DFT results

According to r2SCAN+rVV10, the reaction [C2H3O2]* + MoOF4 → F* + [C2H3O2]MoOF3* at a full inhibitor layer of acetic acid (bound by AcOH → C2H3O2* + ½ H2; 5.6 per nm²) on bare TiN(100) (1.78 nm² cell) has a Bader charge of the reacting Ti atom at the transition state of 1.94 e, a Bader charge of the reacting O atom at the transition state of -1.25 e, a Bader charge of the reacting Mo atom at the transition state of 2.79 e and a Bader charge of the reacting F atom at the transition state of -0.65 e.